Within DFT-HSE06, SrCaZr2O6 [Fm-3m] is found to have a calculated direct gap E_g,dir of 4.874 eV.